Relaxed structures from a DFT study of F on O's site next to N on O's site in HfO2 (Pca21); on the O site with 3 Hf at a mean 2.10 Å and the O site with 3 Hf at a mean 2.10 Å

They can include metastable forms, forms that only their symmetry keeps from distorting, and reference structures, such as a clean host or a free molecule. Many lattices were held, and may come from another functional. Learned potentials proposed many of the starting structures, and made any amorphous part.

A supercell with the defect (1 F, 48 Hf, 1 N and 94 O atoms, charge +1, net moment 1 μB), relaxed in HSE06:
144
Lattice="-5.2461 -10.0602 5.0588 -5.2461 5.0301 -10.1176 5.2461 -5.0301 -10.1176" pbc="T T T"
Hf -0.119 -1.065 -17.798
O -1.411 0.097 -16.453
O -1.368 -4.811 -16.411
O -3.285 -2.853 -15.882
F -0.649 -2.173 -15.81
Hf -2.44 -6.204 -15.157
Hf 0.239 -3.979 -15.122
Hf -2.542 -1.129 -15.132
O -3.825 -5.208 -13.904
O -1.197 -4.863 -13.886
O -3.853 -0.177 -13.899
O -1.23 0.183 -13.923
O -4.533 -7.885 -13.371
O -1.915 -7.202 -13.357
O 0.709 -2.866 -13.376
O -4.532 -2.846 -13.367
O -1.908 -2.178 -13.394
Hf -2.785 -8.874 -12.635
Hf -5.418 -6.203 -12.643
Hf -0.173 -6.228 -12.607
Hf -2.79 -3.854 -12.631
Hf 2.458 -3.843 -12.632
Hf -0.175 -1.177 -12.64
Hf -2.797 1.194 -12.625
O -4.037 -10.253 -11.376
O -1.409 -9.873 -11.382
O -4.035 -5.22 -11.377
O 1.21 -5.201 -11.384
O -1.414 -4.846 -11.368
O 3.854 -4.829 -11.401
O -4.035 -0.184 -11.377
O -1.408 0.184 -11.388
O -3.329 -7.894 -10.831
O -5.962 -7.224 -10.85
O -0.713 -7.206 -10.821
O -3.333 -2.855 -10.839
O 1.92 -2.855 -10.833
O -5.958 -2.167 -10.826
O -0.711 -2.177 -10.841
O -3.332 2.172 -10.824
Hf 2.797 -6.198 -10.15
Hf -2.453 -11.237 -10.113
Hf -5.073 -8.883 -10.1
Hf 0.173 -8.893 -10.109
Hf -2.457 -6.203 -10.101
Hf -5.074 -3.857 -10.114
Hf 0.17 -3.852 -10.105
Hf -2.457 -1.168 -10.11
Hf -5.083 1.175 -10.112
O -3.849 -10.257 -8.852
O -1.228 -9.872 -8.858
O -3.839 -5.214 -8.851
O -6.462 -4.84 -8.858
O 4.039 -4.776 -8.879
O -1.222 0.193 -8.861
O 1.432 -5.242 -8.836
O -1.207 -4.847 -8.846
O -3.85 -0.17 -8.847
O -6.481 0.202 -8.841
O -1.918 -12.227 -8.309
O -4.542 -7.892 -8.311
O 0.707 -7.911 -8.286
O -7.162 -7.194 -8.302
O -1.919 -7.198 -8.293
N 3.365 -7.201 -8.275
O -4.537 -2.856 -8.304
O 0.711 -2.868 -8.301
O -7.164 -2.157 -8.299
O -1.915 -2.168 -8.308
O -4.578 2.194 -8.294
Hf -0.179 -11.233 -7.589
Hf -2.796 -8.891 -7.581
Hf 2.431 -8.949 -7.571
Hf -5.413 -6.197 -7.586
Hf -0.172 -6.214 -7.579
Hf -8.038 -3.857 -7.593
Hf -2.789 -3.859 -7.58
Hf 2.454 -3.849 -7.579
Hf -5.418 -1.181 -7.587
Hf -0.17 -1.165 -7.598
Hf -2.799 1.183 -7.583
O 1.22 -10.258 -6.308
O -4.032 -10.25 -6.324
O -1.403 -9.866 -6.326
O -9.263 -5.215 -6.331
O -4.027 -5.223 -6.325
O 1.198 -5.213 -6.307
O -6.643 -4.833 -6.33
O -1.408 -4.843 -6.319
O -3.999 -0.226 -6.319
O -1.403 0.195 -6.335
O -0.709 -12.217 -5.781
O -3.327 -7.894 -5.773
O -5.955 -7.199 -5.781
O -0.692 -7.198 -5.763
O -8.559 -2.853 -5.78
O -3.316 -2.875 -5.768
O 1.928 -2.881 -5.762
O -5.941 -2.157 -5.771
O -0.696 -2.163 -5.785
O -3.369 2.165 -5.776
Hf 0.186 -13.884 -5.085
Hf -2.451 -11.224 -5.053
Hf -5.073 -8.884 -5.056
Hf -7.682 -6.197 -5.068
Hf -2.451 -6.206 -5.052
Hf -5.069 -3.858 -5.057
Hf -2.423 -1.192 -5.062
Hf 0.179 -8.883 -5.044
Hf 0.154 -3.846 -5.049
O -3.843 -10.247 -3.797
O -1.208 -9.866 -3.797
O -9.081 -5.201 -3.812
O -3.843 -5.222 -3.796
O -6.463 -4.841 -3.797
O -1.218 -4.844 -3.788
O -3.83 -0.2 -3.795
O -1.216 0.186 -3.805
O -4.542 -2.863 -3.25
O -1.925 -12.214 -3.238
O -4.548 -7.893 -3.244
O -7.18 -7.191 -3.246
O -1.922 -7.199 -3.236
O 0.704 -2.857 -3.24
O -1.909 -2.171 -3.248
Hf -2.798 -8.889 -2.523
Hf -5.421 -6.204 -2.526
Hf -0.187 -6.207 -2.51
Hf -2.801 -3.858 -2.53
Hf -0.164 -1.162 -2.531
O -4.029 -10.256 -1.268
O -1.406 -9.874 -1.265
O -4.032 -5.22 -1.265
O -1.413 -4.834 -1.256
O -3.333 -7.894 -0.714
O -5.966 -7.205 -0.719
O -3.347 -2.847 -0.742
O -0.704 -2.158 -0.706
Hf -2.453 -11.236 0
Hf -5.076 -8.889 0.001
Hf -2.458 -6.207 -0.001
O -3.839 -10.251 1.258
O -3.863 -5.248 1.258
O -4.546 -7.901 1.822
